Simulation summary

| formula | space group | system | functional | remark | result |
|---|---|---|---|---|---|
| C$_{2}$Zr$_{3}$ | P4/mbm, no. 127 | - | MACE-MPA-0 (machine-learned potential) | - | ΔE$_{f}$ -0.19 eV/atom |
| CoNi$_{2}$Pt$_{3}$Si$_{3}$ | Imm2, no. 44 | uniaxial ε_[001] = +1.5%, ε$_{⊥}$ = 0 | r2SCAN meta-GGA | - | calculated band gap 0.00 eV |
| Co$_{3}$Mo$_{3}$Ni$_{2}$ | Pmm2, no. 25 | - | r2SCAN meta-GGA | doubtful; without LO-TO splitting | top zone-centre optical mode 323 cm-1 |
| LiCN | Pnma | +3.6% shear strain between [001] and [010] | r2SCAN meta-GGA | - | ΔE vs. the undeformed cell 0.477 meV atom⁻¹; shear stress τ 0.143 GPa |
| CuS$_{2}$Y | P3m1, no. 156 | - | OFR2 | doubtful: it includes the strain energy of another functional's geometry | E − E(C2/m) 6.29 meV atom⁻¹ |
| Co$_{3}$Si | Cmcm, no. 63 | - | r2SCAN meta-GGA | - | D(E) averaged from about 0.2 eV below to about 0.2 eV above E$_{F}$ 0.469 states/eV per atom; spin polarization P close to the Fermi level -8.60 %; max. atomic spin moment m$_{s}$ 1.873 μ_B; E − E(P63/mmc) -84.33 meV atom⁻¹ |
| Pb2MgSe3 | Immm | +1% biaxial strain in the (001) plane | HSE06 hybrid DFT | - | calculated minimum direct energy gap 1.624 eV; reciprocal of the direction-averaged inverse hole effective mass 0.211 m_0; ΔE vs. the undeformed cell 1.609 meV atom⁻¹; mean biaxial stress (tension positive) 0.986 GPa |
| GdCu2O4 | I41/a | - | MACE-MPA-0 (machine-learned potential) | - | G$_{H}$ 52.24 GPa; Young's modulus (Voigt–Reuss–Hill average) 140.3 GPa; c$_{11}$ 196.8 GPa; c$_{12}$ 103.6 GPa; c$_{13}$ 107.9 GPa; c$_{33}$ 350.0 GPa |
| GeNbSiZr | Pmmm, no. 47 | - | optB88-vdW | - | D(E) averaged from about 0.2 eV below to about 0.2 eV above E$_{F}$ 0.584 states/eV per atom; mean Fermi velocity ⟨v$_{F}$⟩ 5.192 10⁵ m/s |
| CaGe$_{4}$O$_{9}$ | C2, no. 5 | (010) plane strained biaxially by -0.5% | r2SCAN meta-GGA | - | ΔE vs. the undeformed cell 0.569 meV atom⁻¹; mean biaxial stress (tension positive) -1.182 GPa |
| Ca$_{2}$Ru$_{2}$Zn | Immm, no. 71 | - | DFT (PBEsol) | - | D(E) averaged from about 0.2 eV below to about 0.2 eV above E$_{F}$ 0.393 states/eV per atom |
| Lu$_{6}$O$_{12}$Te | R$\bar{3}$, no. 148 | - | MS2 | - | ΔE$_{f}$ -3.27 eV/atom |
| PbS$_{4}$Sn$_{2}$Zn | Pmm2, no. 25 | - | SevenNet-0 (machine-learned potential) | - | frequency of the lowest Γ-point optical mode (negative values denote imaginary frequencies) -144.0 cm-1 |
| Ge$_{3}$Y | I4/mmm, no. 139 | - | DFT (PBEsol) | - | ΔE$_{f}$ -0.48 eV/atom |
| IrS2Tl | P6_3/mmc | fixed CsIrS2 cell | HSE06 hybrid DFT | - | c$_{13}$ 24.73 GPa; c$_{33}$ 60.93 GPa; c$_{44}$ 8.13 GPa; ν$_{H}$ 0.306; isotropic aggregate V$_{P}$ 3.099 km/s; speed of sound (shear waves, polycrystal) 1.640 km/s |
| MnPt7 | I4/mmm | +0.75% uniaxial strain along [001] | r2SCAN meta-GGA | - | net magnetic moment μ 0.00 μ_B/atom |
| C$_{7}$Ge$_{8}$Sn | P3m1, no. 156 | - | HSE06 hybrid DFT | - | calculated band gap 0.00 eV |
| AsO$_{8}$Sc$_{2}$V | Amm2, no. 38 | - | optB88-vdW | - | calculated minimum direct energy gap 3.285 eV |
| Te$_{8}$Ti$_{3}$Zr | R$\bar{3}$m, no. 166 | - | rVV10 | - | compression modulus 29 GPa |
| CrCs$_{2}$F$_{5}$ | P4/mmm, no. 123 | in the unit cell of Cs$_{2}$MoF$_{5}$ | GW (G0W0 from r2SCAN) | - | calculated band gap 6.11 eV |
| Al$_{3}$As$_{3}$GaSb | P3m1, no. 156 | - | r2SCAN meta-GGA | - | calculated minimum direct energy gap 0.345 eV |
| Ag$_{3}$Cd$_{6}$SrZn | Amm2, no. 38 | - | r2SCAN meta-GGA | - | first-shell Cd bond distance (max.) 3.513 angstrom |
| Zr5Ru4Co | P4/mmm | - | DFT (PBEsol) | - | mean atomic volume 16.6 A^3/atom |
| Cu2GaMnSe4 | C2 | - | DFT (PBEsol) | - | mean atomic volume 21.3 A^3/atom |